Relaxed structures from a DFT study of these cases:
- a Ga dangling bond (backed by three N) with added F near the interface of Si3N4 on GaN(1-100)
- a Ga dangling bond (backed by three N) near the interface of Si3N4 on GaN(1-100)

They can include metastable forms and reference structures, such as a clean host or a free molecule. Learned potentials proposed many of the starting structures, and made any amorphous part.

A periodic cell (FGa80H17N150Si50, charge +1, net moment 1 μB), relaxed in HSE06:
298
Lattice="12.7344 0 0 0 10.3688 0 -0.7444 -0.0573 24.4299" pbc="T T T"
Ga 4.684 2.419 0.452
Ga 10.941 2.439 0.527
Ga 7.786 2.592 0.453
N 4.559 4.467 0.527
N 1.428 9.608 0.614
Ga 1.467 2.528 0.659
N 1.295 4.575 0.694
N 7.692 4.605 0.701
N 10.846 9.691 0.689
N 10.829 4.456 0.75
Ga 1.28 7.686 0.908
Ga 4.554 7.748 0.929
Ga 10.836 7.725 0.93
N 4.734 9.688 0.854
Ga 7.714 7.709 0.967
N 7.769 9.648 0.98
N 9.339 1.947 1.542
Ga 12.542 10.334 1.514
N 3.095 1.929 1.599
N 12.544 1.919 1.554
N 6.254 1.988 1.579
Ga 2.953 5.133 1.574
Ga 3.031 10.338 1.633
Ga 9.355 0.009 1.732
Ga 6.103 5.125 1.684
Ga 9.28 5.135 1.737
Ga 12.444 5.143 1.689
Ga 6.221 0.051 1.79
N 2.913 7.084 1.751
N 6.102 7.06 1.838
N 12.417 7.101 1.845
N 9.284 7.073 1.878
Ga 12.522 2.54 3.431
Ga 3.023 2.558 3.442
Ga 9.339 2.554 3.44
N 2.969 4.512 3.44
N 12.528 9.717 3.419
Ga 6.181 2.568 3.452
N 6.127 4.507 3.51
N 9.306 4.493 3.547
N 12.492 4.491 3.511
N 2.977 9.697 3.471
Ga 2.937 7.733 3.565
Ga 6.128 7.747 3.617
Ga 9.312 7.749 3.644
Ga 12.479 7.758 3.615
N 6.166 9.711 3.584
N 9.356 9.713 3.551
N 1.399 1.931 4.369
N 4.591 1.929 4.411
N 7.761 1.93 4.411
N 10.937 1.925 4.391
Ga 1.371 5.138 4.399
Ga 4.534 5.151 4.426
Ga 1.377 10.346 4.372
Ga 4.552 10.346 4.434
Ga 10.964 10.345 4.414
Ga 10.911 5.14 4.455
Ga 7.716 5.15 4.457
N 1.352 7.097 4.481
N 4.521 7.104 4.494
N 7.712 7.101 4.526
N 10.904 7.096 4.532
Ga 7.762 10.351 4.463
Ga 1.387 2.559 6.229
N 1.377 9.7 6.224
Ga 4.571 2.567 6.256
Ga 7.749 2.564 6.262
Ga 10.935 2.553 6.251
N 1.379 4.511 6.255
N 4.549 4.518 6.273
N 7.722 4.511 6.292
N 10.912 4.503 6.296
Ga 1.363 7.739 6.297
Ga 4.537 7.748 6.312
Ga 7.72 7.744 6.334
Ga 10.908 7.737 6.337
N 4.546 9.705 6.266
N 7.751 9.7 6.281
N 10.953 9.697 6.259
N -0.197 1.919 7.188
N 2.972 1.933 7.188
N 6.156 1.936 7.209
N 9.346 1.921 7.194
Ga -0.215 5.135 7.19
Ga 9.313 5.137 7.217
Ga 2.962 5.151 7.2
Ga 6.135 5.154 7.214
N 2.946 7.105 7.224
N 6.124 7.109 7.24
N 9.307 7.091 7.241
N 12.509 7.092 7.223
Ga -0.191 10.334 7.172
Ga 2.954 10.346 7.162
Ga 9.352 10.337 7.154
Ga 6.148 10.35 7.156
Ga -0.19 2.543 9.04
Ga 2.98 2.584 9.029
Ga 9.344 2.554 9.041
N -0.212 4.492 9.035
Ga -0.242 7.726 9.04
Ga 2.946 7.747 9.042
N -0.177 9.687 9.019
N 2.968 9.706 8.999
N 6.153 9.718 8.975
N 9.344 9.677 8.97
Ga 6.159 2.585 9.058
N 2.977 4.531 9.056
N 6.141 4.527 9.06
N 9.295 4.499 9.067
Ga 9.285 7.72 9.062
Ga 6.125 7.76 9.06
Ga 4.567 0.028 9.859
Ga 10.912 5.097 9.947
N 10.886 7.053 9.943
Ga 7.759 10.344 9.851
Ga 10.93 10.305 9.863
N 1.415 1.915 10.003
N 7.761 1.936 9.998
N 10.95 1.888 9.974
N 4.552 1.985 10.01
Ga 1.372 5.135 9.964
Ga 7.705 5.142 10.03
Ga 4.571 5.166 10.009
N 1.344 7.097 9.961
N 4.531 7.12 9.979
N 7.691 7.095 10.024
Ga 1.416 10.329 9.956
N 7.773 9.665 11.629
N 4.62 9.768 11.637
N 10.947 9.611 11.654
Ga 1.459 2.548 11.842
Ga 10.976 2.486 11.824
N 10.912 4.424 11.769
N 1.387 4.492 11.802
Ga 1.286 7.729 11.769
Ga 10.825 7.652 11.754
Ga 4.475 7.81 11.77
N 1.463 9.69 11.832
Ga 7.789 2.587 11.851
Ga 4.56 2.662 11.869
N 7.653 4.534 11.903
N 4.601 4.607 11.882
Ga 7.637 7.733 11.858
Ga 6.232 0.034 12.504
Ga 9.365 10.169 12.573
Ga -0.196 10.303 12.557
N 6.17 1.945 12.655
Ga -0.239 5.037 12.748
N -0.336 7.046 12.687
N 2.855 7.109 12.711
N 9.386 1.734 12.793
N -0.098 1.847 12.778
Ga 9.324 4.936 12.783
Ga 2.94 5.168 12.771
N 9.247 6.931 12.768
Ga 3.156 10.331 12.773
N 6.001 7.342 12.919
N 3.03 1.921 12.983
Ga 6.11 5.267 13.038
H 6.164 2.134 13.657
N 3.899 9.153 14.143
F 11.778 9.568 14.069
Si 2.695 7.988 14.241
N 8.908 9.162 14.187
Si -0.377 7.657 14.335
Si 5.483 8.474 14.324
N 6.481 9.864 14.308
N 9.298 3.867 14.375
N -0.289 4.08 14.364
N 3.16 4.339 14.416
Si 9.601 2.186 14.513
Si -0.094 2.417 14.487
Si 9.207 7.441 14.451
N 1.115 8.513 14.631
Si 2.907 2.658 14.655
N 5.999 4.969 14.983
N 10.767 7.56 15.041
N 11.183 1.778 15.118
Si 7.89 10.059 15.255
N 1.4 2.155 15.406
N 0.172 6.413 15.412
Si 4.46 4.409 15.531
N 8.373 6.272 15.488
H 11.21 0.876 15.575
N 8.623 1.207 15.643
N 2.867 7.111 15.681
N 4.266 2.643 15.808
Si -0.38 4.903 15.842
N 5.581 7.554 15.754
Si 9.168 4.652 15.869
Si 6.72 6.251 16.047
H 10.819 7.308 16.021
Si 1.268 7.47 16.084
H 7.306 3.498 16.503
N 10.757 4.865 16.51
N 7.717 9.042 16.574
Si 4.183 7.106 16.695
H 6.767 8.69 16.662
N 2.23 0.12 16.907
N 8.248 3.531 16.889
N 4.268 5.365 16.987
H 1.569 4.918 17.114
Si 1.62 1.761 17.151
N 0.623 4.567 17.224
Si 8.664 1.873 17.334
Si 4.415 2.241 17.479
N 0.803 8.034 17.572
H 9.909 9.778 17.642
N 6.606 6.238 17.893
Si 1.043 9.729 17.867
N 12.05 9.96 17.945
N 4.782 0.603 18.027
Si 8.532 9.463 17.998
N 2.844 2.536 18.14
Si 10.858 5.35 18.123
N 3.84 8.101 18.069
Si 3.431 9.847 18.105
N 5.621 3.286 18.235
N 7.735 0.666 18.314
N 0.238 2.023 18.261
N 10.109 2.118 18.288
Si 5.366 5.081 18.261
N 10.901 7.045 18.306
Si 12.087 8.219 18.472
Si 11.514 1.057 18.72
Si 0.371 3.728 18.709
H 2.349 6.189 18.851
Si 6.198 0.276 19.035
N 9.331 5.134 18.973
N 8.446 8.06 18.976
N 11.575 4.231 19.232
N 2.097 9.854 19.244
Si 6.84 7.496 19.287
Si 9.968 3.528 19.421
Si 9.537 6.837 19.402
Si 3.423 7.005 19.412
N 6.03 9.002 19.401
N 4.777 5.867 19.71
Si 5.793 2.771 19.91
Si 2.751 2.902 19.862
N 1.567 4.188 19.907
H 7.509 4.349 19.895
N -0.142 8.373 20.078
H 5.356 8.936 20.159
N 11.052 0.462 20.363
N 6.008 1.175 20.511
N 4.311 3.281 20.492
Si 1.487 8.932 20.524
N 6.957 3.839 20.586
N 2.82 7.832 20.809
N 9.45 2.834 20.933
N 2.113 1.826 21.002
H 12.071 3.363 20.958
N 9.982 6.886 21.015
N 6.877 7.227 21.012
Si 4.779 4.806 21.115
H 10.693 6.182 21.229
Si 11.874 9.508 21.169
H 6.953 6.267 21.306
H 2.783 1.177 21.39
N -0.638 2.538 21.545
Si 1.746 4.989 21.464
Si 10.62 1.711 21.558
N 0.694 9.782 21.808
Si 8.021 3.234 21.881
N 3.348 5.222 21.875
Si 0.952 2.325 22.15
Si 5.886 1.01 22.305
N 1.159 6.393 22.359
Si 9.778 7.827 22.391
H 11.563 3.91 22.473
Si 2.621 7.446 22.501
Si 6.937 8.267 22.451
N 10.973 9.059 22.527
N 8.512 9.031 22.648
N 1.208 3.924 22.656
N 5.578 4.852 22.684
N 5.742 9.59 22.673
N 7.115 2.105 22.907
N 8.445 4.602 22.859
N 11.45 4.852 22.862
N 2.687 9.18 23.102
N 10.135 1.321 23.194
N 4.428 1.253 23.304
Si 0.327 5.2 23.428
Si 4.071 5.293 23.432
Si 9.832 10.021 23.384
Si 1.217 10.081 23.383
Si 6.992 5.332 23.526
Si 4.183 9.92 23.531
N 1.022 1.39 23.56
Si 9.949 5.157 23.581
N 9.885 6.819 23.735
N 3.742 6.924 23.68
N 6.891 7.028 23.65
H 0.002 6.809 24.084
H 6.966 9.845 24.426

A periodic cell (FGa80H18N150Si50, charge +1), relaxed in r2SCAN:
299
Lattice="12.7344 0 0 0 10.3688 0 -0.7444 -0.0573 24.4299" pbc="T T T"
Ga 4.68 2.426 0.439
Ga 7.784 2.595 0.441
Ga 10.932 2.446 0.51
N 4.55 4.47 0.536
Ga 1.46 2.534 0.649
N 1.418 9.611 0.618
N 1.288 4.579 0.701
N 7.686 4.608 0.705
N 10.834 9.691 0.687
N 10.82 4.461 0.754
Ga 1.273 7.692 0.907
Ga 10.827 7.729 0.925
Ga 4.545 7.755 0.932
N 4.731 9.694 0.858
Ga 7.708 7.716 0.961
N 7.767 9.654 0.977
N 12.532 1.926 1.543
N 9.335 1.953 1.541
Ga 12.527 10.341 1.498
N 3.091 1.938 1.593
N 6.253 1.994 1.571
Ga 2.946 5.142 1.576
Ga 3.026 10.345 1.623
Ga 9.352 0.017 1.73
Ga 6.097 5.129 1.684
Ga 9.272 5.139 1.74
Ga 12.435 5.148 1.687
Ga 6.221 0.059 1.784
N 2.906 7.09 1.766
N 6.094 7.065 1.84
N 12.408 7.103 1.842
N 9.276 7.078 1.88
Ga 3.02 2.583 3.423
Ga 6.193 2.586 3.431
Ga 9.335 2.56 3.435
Ga 12.5 2.559 3.405
N 12.508 9.719 3.406
N 2.964 4.536 3.456
N 6.121 4.522 3.516
N 12.484 4.509 3.513
N 2.973 9.699 3.467
N 9.3 4.498 3.552
Ga 2.929 7.739 3.574
Ga 6.132 7.75 3.611
Ga 9.305 7.76 3.643
Ga 12.459 7.763 3.602
N 6.17 9.71 3.581
N 9.35 9.721 3.552
Ga 1.36 0.004 4.313
N 1.389 1.933 4.309
Ga 4.554 -0.002 4.394
N 4.595 1.931 4.366
N 7.757 1.94 4.414
N 10.934 1.936 4.394
Ga 1.36 5.141 4.42
Ga 4.53 5.158 4.445
Ga 10.955 10.355 4.418
Ga 7.761 -0.009 4.467
Ga 10.901 5.15 4.458
Ga 7.714 5.159 4.461
N 1.338 7.124 4.508
N 4.517 7.122 4.526
N 7.708 7.109 4.533
N 10.894 7.104 4.536
Ga 1.289 2.441 6.171
Ga 4.665 2.481 6.208
N 1.312 4.367 6.218
Ga 1.226 7.946 6.237
N 1.334 9.862 6.202
Ga 7.768 2.583 6.266
Ga 10.913 2.574 6.254
N 4.606 4.428 6.252
N 7.723 4.527 6.297
N 10.909 4.521 6.3
Ga 7.735 7.747 6.343
Ga 10.891 7.737 6.345
Ga 4.654 7.896 6.272
N 7.758 9.7 6.283
N 10.94 9.693 6.26
N 4.569 9.826 6.257
F 2.67 6.27 6.834
Ga 2.947 0.038 7.173
Ga 6.191 0.007 7.185
Ga 12.484 -0.007 7.213
N 6.198 1.94 7.233
N 9.344 1.927 7.2
N 12.488 1.919 7.212
N 2.975 2.026 7.189
Ga 2.966 4.413 7.209
Ga -0.202 5.13 7.186
Ga 9.312 5.146 7.235
Ga 6.133 5.158 7.226
N -0.206 7.106 7.213
N 6.118 7.121 7.247
N 2.957 7.701 7.24
Ga 9.351 10.342 7.177
N 9.306 7.096 7.259
N -0.204 4.501 9.03
Ga -0.244 7.724 9.048
N -0.186 9.677 9.029
N 6.16 9.719 8.981
N 9.346 9.684 8.987
N 2.962 9.791 9.024
Ga 2.985 2.498 9.146
Ga -0.205 2.552 9.063
Ga 6.18 2.605 9.083
Ga 9.347 2.554 9.06
N 2.988 4.461 9.104
N 6.145 4.546 9.065
N 9.295 4.501 9.07
Ga 9.287 7.731 9.088
Ga 6.139 7.768 9.087
Ga 2.955 7.849 9.179
Ga 4.601 0.039 9.895
Ga 7.765 -0.015 9.889
N 10.895 7.048 9.94
N 1.36 7.093 9.947
Ga 10.93 10.291 9.925
N 1.387 1.901 10.022
N 7.766 1.947 10.01
N 10.947 1.877 9.979
N 4.59 1.983 10.044
Ga 1.379 5.127 9.969
Ga 10.91 5.096 9.957
Ga 4.582 5.169 10.027
N 4.533 7.127 9.991
N 7.695 7.107 10.044
Ga 1.366 10.33 10.021
Ga 7.716 5.157 10.056
N 7.76 9.684 11.649
N 10.948 9.583 11.697
N 4.618 9.77 11.654
Ga 10.974 2.455 11.841
N 10.903 4.397 11.755
N 1.405 4.472 11.79
Ga 10.829 7.643 11.768
Ga 1.287 7.728 11.774
Ga 4.498 7.815 11.813
Ga 1.451 2.528 11.869
Ga 7.807 2.597 11.879
Ga 4.577 2.679 11.913
N 7.661 4.548 11.911
N 4.611 4.623 11.891
Ga 7.656 7.761 11.91
N 1.428 9.684 11.864
Ga 6.23 0.049 12.562
N -0.307 6.957 12.635
Ga 9.362 10.145 12.636
N 6.184 1.971 12.673
Ga -0.239 4.96 12.72
N 2.856 7.101 12.709
N 9.386 1.733 12.799
N -0.1 1.843 12.765
Ga 9.336 4.96 12.798
Ga 2.942 5.169 12.777
N 9.273 6.942 12.771
Ga -0.233 10.241 12.773
Ga 3.14 10.334 12.778
N 6.011 7.367 12.947
N 3.034 1.927 12.985
Ga 6.13 5.301 13.061
H 6.183 2.141 13.682
N 3.843 9.168 14.149
Si 2.67 7.984 14.238
N 8.959 9.199 14.217
H 11.949 9.884 14.153
Si -0.298 7.419 14.305
N 9.298 3.883 14.375
N -0.314 4.038 14.354
N 3.167 4.345 14.421
Si 5.455 8.562 14.377
N 6.368 9.978 14.385
Si 9.58 2.192 14.523
Si -0.108 2.378 14.475
Si 9.279 7.544 14.455
N 1.056 8.451 14.611
Si 2.911 2.66 14.662
N 6.023 4.998 14.999
N 10.883 7.515 14.97
N 11.165 1.776 15.14
Si 7.875 10.045 15.199
N 1.4 2.144 15.401
N 0.294 6.28 15.413
Si 4.478 4.421 15.531
N 8.425 6.326 15.497
H 11.168 0.865 15.586
N 8.577 1.234 15.634
N 2.876 7.145 15.693
N 4.276 2.649 15.807
N 5.572 7.574 15.762
Si 9.18 4.685 15.862
Si -0.359 4.823 15.854
Si 6.766 6.313 16.046
H 10.94 7.299 15.959
Si 1.274 7.438 16.097
H 7.325 3.518 16.447
N 10.778 4.853 16.515
N 7.686 9.046 16.556
Si 4.191 7.112 16.699
H 6.707 8.821 16.708
N 2.228 0.106 16.892
N 8.247 3.565 16.883
N 4.261 5.368 16.99
Si 1.617 1.752 17.148
H 1.591 4.864 17.115
N 0.647 4.506 17.236
Si 8.644 1.889 17.306
Si 4.425 2.234 17.473
N 0.788 8.017 17.567
H 9.905 9.769 17.58
Si 1.036 9.717 17.847
N 6.611 6.255 17.901
N 12.041 9.949 17.936
N 4.784 0.593 18.027
Si 8.532 9.468 17.957
N 2.85 2.516 18.141
Si 10.86 5.346 18.125
N 3.84 8.095 18.083
Si 3.428 9.839 18.101
N 5.622 3.286 18.237
N 7.738 0.668 18.313
N 0.232 2.004 18.27
N 10.098 2.121 18.277
Si 5.371 5.087 18.254
N 10.896 7.041 18.297
Si 12.075 8.214 18.467
Si 11.498 1.05 18.704
Si 0.369 3.705 18.727
H 2.321 6.199 18.864
Si 6.208 0.272 19.032
N 9.328 5.135 18.973
N 8.457 8.08 18.971
N 11.575 4.229 19.244
N 2.083 9.846 19.235
Si 6.856 7.507 19.281
Si 9.96 3.525 19.411
Si 9.533 6.842 19.39
Si 3.413 6.997 19.415
N 6.037 9.002 19.416
N 4.754 5.848 19.708
Si 5.796 2.772 19.907
Si 2.76 2.884 19.862
N 1.569 4.168 19.917
H 7.508 4.356 19.892
N -0.154 8.36 20.076
H 5.315 8.927 20.128
N 11.038 0.452 20.358
N 6.015 1.175 20.51
N 4.314 3.265 20.507
Si 1.477 8.926 20.515
N 6.958 3.844 20.586
N 2.818 7.835 20.816
N 9.449 2.834 20.932
N 2.109 1.809 21
H 12.066 3.358 20.957
N 9.977 6.885 21.008
N 6.877 7.211 21.006
Si 4.774 4.799 21.115
H 10.694 6.184 21.212
Si 11.865 9.502 21.164
H 7.037 6.256 21.289
H 2.759 1.126 21.365
Si 10.616 1.707 21.549
N -0.64 2.532 21.544
Si 1.742 4.978 21.463
N 0.687 9.78 21.803
Si 8.023 3.236 21.875
N 3.342 5.215 21.88
Si 0.951 2.317 22.147
Si 5.883 1.01 22.294
N 1.147 6.389 22.354
Si 9.778 7.826 22.384
Si 6.927 8.262 22.438
H 11.553 3.891 22.478
Si 2.61 7.449 22.503
N 10.974 9.058 22.535
N 8.504 9.031 22.638
N 1.209 3.914 22.664
N 5.57 4.842 22.694
N 5.731 9.584 22.667
N 7.116 2.103 22.905
N 8.438 4.605 22.859
N 11.442 4.838 22.867
N 2.677 9.18 23.113
N 10.133 1.322 23.191
N 4.424 1.257 23.302
Si 0.322 5.193 23.423
Si 4.063 5.291 23.434
Si 9.822 10.021 23.377
Si 1.204 10.077 23.378
Si 6.983 5.333 23.526
Si 4.176 9.922 23.527
N 1.009 1.386 23.56
Si 9.942 5.158 23.579
N 9.884 6.821 23.733
N 3.728 6.921 23.689
N 6.883 7.031 23.651
H 0.021 6.818 24.086
H 6.967 9.853 24.42

A periodic cell (FGa80H18N150Si50, charge +1), relaxed in r2SCAN:
299
Lattice="12.7344 0 0 0 10.3688 0 -0.7444 -0.0573 24.4299" pbc="T T T"
Ga 4.698 2.433 0.433
Ga 7.797 2.596 0.437
Ga 10.95 2.448 0.513
N 4.569 4.477 0.524
Ga 1.474 2.541 0.647
N 1.435 9.616 0.615
N 1.298 4.586 0.698
N 7.703 4.609 0.696
N 10.855 9.694 0.691
N 10.838 4.463 0.751
N 4.752 9.701 0.849
Ga 1.28 7.696 0.88
Ga 7.736 7.72 0.946
Ga 10.851 7.731 0.923
Ga 4.59 7.76 0.888
N 7.785 9.658 0.972
N 9.35 1.956 1.537
Ga 12.55 10.348 1.498
N 3.107 1.949 1.591
N 12.552 1.933 1.552
N 6.264 2.001 1.571
Ga 2.964 5.138 1.558
Ga 3.049 10.359 1.611
Ga 9.368 0.02 1.727
Ga 6.116 5.132 1.675
Ga 9.286 5.138 1.731
Ga 12.448 5.156 1.689
N 2.939 7.09 1.687
Ga 6.238 0.067 1.78
N 6.124 7.07 1.822
N 12.43 7.113 1.85
N 9.299 7.077 1.87
Ga 3.042 2.59 3.429
Ga 6.194 2.582 3.442
Ga 9.343 2.562 3.43
Ga 12.523 2.565 3.419
N 2.977 4.542 3.441
N 12.545 9.738 3.416
N 6.135 4.521 3.504
N 9.309 4.502 3.543
N 12.496 4.515 3.518
Ga 3.008 7.752 3.459
N 2.997 9.719 3.455
N 9.369 9.714 3.548
Ga 6.164 7.766 3.592
Ga 9.323 7.755 3.627
Ga 12.497 7.787 3.608
N 6.187 9.725 3.577
Ga 1.395 0.05 4.323
Ga 4.576 0.005 4.424
N 7.77 1.939 4.408
N 10.944 1.925 4.376
N 1.41 1.983 4.357
N 4.601 1.951 4.403
Ga 1.375 5.15 4.407
Ga 4.549 5.174 4.42
N 1.411 7.121 4.408
Ga 10.975 10.357 4.401
Ga 7.778 -0.007 4.465
Ga 10.908 5.136 4.458
Ga 7.721 5.157 4.457
N 4.553 7.134 4.471
N 7.733 7.11 4.527
N 10.927 7.1 4.532
Ga 1.871 7.963 6.006
Ga 10.911 2.501 6.244
Ga 1.384 2.575 6.233
N 1.434 9.787 6.186
Ga 4.584 2.596 6.25
Ga 7.747 2.567 6.264
N 10.848 4.44 6.274
N 4.545 4.541 6.262
N 7.706 4.51 6.286
N 1.333 4.553 6.28
Ga 4.684 7.781 6.297
Ga 7.733 7.754 6.339
Ga 10.784 7.789 6.294
N 4.569 9.735 6.257
N 7.763 9.704 6.281
N 10.961 9.707 6.256
Ga 2.999 0.047 7.191
Ga 6.167 0.006 7.17
N -0.197 1.902 7.19
N 9.333 1.908 7.205
N 2.98 1.982 7.183
N 6.156 1.954 7.21
Ga 12.41 4.942 7.243
Ga 9.281 5.118 7.234
Ga 2.963 5.179 7.197
Ga 6.133 5.157 7.228
N 3.115 7.142 7.191
Ga -0.177 10.307 7.191
Ga 9.348 10.337 7.191
N 6.182 7.109 7.263
N 9.285 7.077 7.275
F 0.742 7.16 7.278
N 11.98 6.894 7.52
Ga 2.97 2.607 9.041
N 2.959 4.559 9.044
Ga 2.934 7.772 9.032
N -0.206 9.661 9.032
N 2.945 9.724 8.997
N 6.138 9.729 8.975
N 9.327 9.665 8.992
Ga -0.207 2.489 9.082
Ga 9.327 2.543 9.063
Ga 6.151 2.598 9.074
N -0.246 4.433 9.086
N 6.123 4.539 9.064
N 9.269 4.491 9.072
Ga 9.236 7.715 9.117
Ga 6.112 7.775 9.093
Ga 12.355 7.745 9.269
Ga 4.555 0.041 9.877
Ga 7.737 -0.02 9.889
N 1.309 7.096 9.943
Ga 10.901 10.286 9.934
N 1.415 1.897 9.996
N 7.744 1.941 10.006
N 10.924 1.859 9.987
N 4.538 2 10.007
Ga 1.352 5.128 9.973
Ga 10.868 5.068 9.997
Ga 4.556 5.185 10.021
N 4.502 7.136 9.98
Ga 1.391 10.315 10.005
Ga 7.683 5.15 10.061
N 10.779 7.018 10.062
N 7.654 7.1 10.064
N 4.598 9.781 11.642
N 10.929 9.577 11.709
N 7.743 9.68 11.652
Ga 1.445 2.519 11.847
N 10.875 4.381 11.786
N 1.387 4.466 11.79
Ga 1.281 7.726 11.773
Ga 4.468 7.824 11.789
Ga 10.957 2.444 11.853
Ga 7.784 2.593 11.876
Ga 4.55 2.676 11.879
N 7.641 4.543 11.916
N 4.59 4.622 11.881
Ga 10.772 7.639 11.857
Ga 7.626 7.758 11.925
N 1.416 9.683 11.857
Ga 6.207 0.05 12.555
Ga 9.339 10.146 12.644
N 6.155 1.97 12.655
Ga -0.254 4.954 12.727
N -0.324 6.955 12.65
N 2.839 7.099 12.708
N 9.363 1.731 12.805
N -0.108 1.84 12.758
Ga 9.306 4.952 12.821
Ga 2.926 5.165 12.773
N 9.225 6.931 12.82
Ga -0.242 10.239 12.768
Ga 3.125 10.335 12.775
N 5.976 7.369 12.941
N 3.02 1.927 12.977
Ga 6.102 5.3 13.054
H 6.143 2.147 13.663
N 3.828 9.168 14.146
Si 2.658 7.983 14.236
N 8.95 9.202 14.229
H 11.95 9.879 14.151
Si -0.31 7.417 14.319
N 9.28 3.878 14.394
N -0.32 4.032 14.359
N 3.156 4.344 14.419
Si 5.439 8.557 14.369
N 6.354 9.975 14.379
Si 9.565 2.189 14.529
Si -0.115 2.372 14.471
Si 9.258 7.545 14.491
N 1.046 8.448 14.62
Si 2.902 2.658 14.654
N 6.013 4.997 14.995
N 10.871 7.518 14.988
N 11.155 1.768 15.133
Si 7.857 10.049 15.201
N 1.394 2.137 15.397
N 0.283 6.278 15.424
Si 4.469 4.418 15.526
N 8.419 6.322 15.529
H 11.157 0.853 15.57
N 8.564 1.234 15.641
N 2.87 7.139 15.688
N 4.269 2.646 15.8
N 5.565 7.572 15.758
Si 9.173 4.681 15.881
Si -0.362 4.815 15.859
Si 6.754 6.308 16.047
H 10.935 7.291 15.975
Si 1.27 7.433 16.101
H 7.319 3.517 16.48
N 10.777 4.845 16.524
N 7.67 9.047 16.557
Si 4.186 7.108 16.694
H 6.694 8.812 16.709
N 2.23 0.102 16.889
N 8.245 3.56 16.906
N 4.255 5.365 16.988
Si 1.617 1.748 17.143
H 1.592 4.858 17.112
N 0.65 4.499 17.237
Si 8.644 1.883 17.313
Si 4.426 2.23 17.465
N 0.794 8.013 17.573
H 9.902 9.76 17.566
Si 1.038 9.715 17.846
N 6.605 6.251 17.899
N 12.044 9.944 17.938
N 4.787 0.59 18.023
Si 8.531 9.462 17.951
N 2.851 2.513 18.137
Si 10.866 5.343 18.131
N 3.839 8.092 18.079
Si 3.431 9.837 18.096
N 5.624 3.283 18.227
Si 5.367 5.083 18.249
N 7.743 0.662 18.317
N 0.236 1.999 18.271
N 10.103 2.115 18.278
N 10.901 7.038 18.301
Si 12.08 8.211 18.47
Si 11.502 1.045 18.704
Si 0.375 3.7 18.728
H 2.322 6.195 18.864
Si 6.21 0.266 19.029
N 9.335 5.133 18.98
N 8.457 8.073 18.963
N 11.582 4.224 19.247
N 2.087 9.847 19.233
Si 6.856 7.502 19.274
Si 9.967 3.52 19.41
Si 9.536 6.841 19.39
Si 3.417 6.993 19.411
N 6.037 8.997 19.411
N 4.756 5.843 19.705
Si 5.808 2.767 19.895
Si 2.768 2.88 19.858
N 1.577 4.165 19.917
H 7.518 4.353 19.881
N -0.147 8.357 20.08
H 5.316 8.921 20.124
N 11.046 0.449 20.36
N 6.025 1.173 20.505
N 4.325 3.257 20.496
Si 1.484 8.925 20.511
N 6.969 3.839 20.575
N 2.826 7.834 20.81
N 9.459 2.829 20.931
N 2.12 1.809 21.001
H 12.076 3.353 20.951
N 9.983 6.89 21.008
N 6.884 7.212 21
Si 4.786 4.789 21.107
H 10.702 6.189 21.209
Si 11.875 9.501 21.166
H 7.043 6.257 21.286
H 2.771 1.127 21.366
N -0.63 2.53 21.543
Si 1.756 4.974 21.464
Si 10.626 1.706 21.55
N 0.699 9.78 21.802
Si 8.034 3.235 21.869
N 3.356 5.194 21.877
Si 0.961 2.318 22.145
Si 5.897 1.013 22.287
N 1.171 6.388 22.362
Si 9.789 7.829 22.385
Si 6.939 8.265 22.429
H 11.565 3.896 22.467
Si 2.629 7.457 22.497
N 10.988 9.057 22.539
N 8.518 9.034 22.638
N 1.216 3.914 22.664
N 5.591 4.837 22.681
N 5.745 9.588 22.662
N 7.13 2.103 22.901
N 8.455 4.604 22.852
N 11.454 4.842 22.857
N 2.692 9.184 23.111
N 10.149 1.323 23.195
N 4.438 1.263 23.295
Si 0.332 5.195 23.419
Si 4.087 5.292 23.419
Si 9.837 10.023 23.379
Si 1.217 10.081 23.375
Si 7 5.333 23.515
Si 4.192 9.93 23.519
N 1.022 1.388 23.56
Si 9.957 5.159 23.573
N 3.78 6.931 23.647
N 6.904 7.03 23.64
N 9.899 6.821 23.733
H -0.003 6.827 24.069
H 6.986 9.86 24.416
